Simulation summary

## Ir<sub>5</sub>InGa<sub>4</sub> intermetallic (P4/mmm), (1 1 0) facet, 8.5 Å thick
hybrid DFT (HSE06) results
remark: doubtful: it includes the strain energy of another functional's geometry
specific surface energy: 1.66 J/m^2

## Ba<sub>2</sub>LaTaO<sub>6</sub> (barium lanthanum tantalum oxide) (R-3), Y dopant on a Ba site (Y<sub>Ba</sub>), on 1 of 8 sublattice sites
DFT (PBEsol) results
ΔE<sub>sub</sub>: 1.03 eV